Simulation summary

Calculations on a Hf atom (in C6H18HfN3; bonded to 3 N, and to 2 As of the surface) of the adsorbed product of the step Hf(NMe2)4 → Hf(NMe2)3* + NMe2* on bare GaAs(110) (coverage 0.74 per nm²) with r²SCAN on r²SCAN+rVV10 geometries (remark: the product may have lower forms; less sure, as electrons probably drifted into a level that the hole pulls down) yield a Bader charge on Hf in the core-hole state, including the charge of the hole of 2.01 e and a screening electrons gained by the adsorbate with the core hole (Bader count, which overstates charge transfer) of 0.53.

Calculations on the reaction Mo(PhEt)2(g) + 1/4 (CH3)3CNH2(g) → Mo(s) + 11/2 CH3CCH(g) + 1/4 CH3CN(g) (PhEt: ethylbenzene) with r²SCAN+rVV10//rev-vdW-DF2 (remark: this method missed its lab check, putting depositions too far uphill) yield a ΔEel for the reaction of 10.94 eV, a reaction free energy ΔG(T = 200 °C, pi = 1 bar for each gas) of 6.21 eV, a reaction free energy ΔG(T = 300 °C, pi = 1 bar for each gas) of 5.33 eV and a reaction free energy ΔG(T = 400 °C, pi = 1 bar for each gas) of 4.46 eV.

Calculations on the reaction SiHCH3* → SiCH3* + H* on Si-terminated hexagonal MoSi2(10-11) with harmonic transition-state theory on RPBE//rev-vdW-DF2 (remark: no saddle was found on the path) yield a log10 of the forward rate constant in s⁻¹ at 200 °C of 13.0, a log10 of the forward rate constant in s⁻¹ at 300 °C of 13.1, a log10 of the forward rate constant in s⁻¹ at 400 °C of 13.1 and a log10 kb (s⁻¹ per site, unit coverages) at 300 °C of 8.7.

With PBEsol ΔSCF on r²SCAN+rVV10 geometries, we obtain for a Cl atom (in C10H9ClHf; bonded to Hf, and to 2 W of the surface) of reacted HfCp2Cl2 (split into C10H9ClHf (on W), H (on W) and Cl (on W)) on uncovered (110) face of tungsten (adsorbed at a surface density of 0.88 × 10¹⁴ per cm²) (remark: not checked against measurements; other products may be lower) a core-level Cl 2p3/2 binding-energy shift (relative to Cl bonded to Hf in gaseous HfCp2Cl2, after adding the adsorbate-free surface's work function) of 0.13 eV.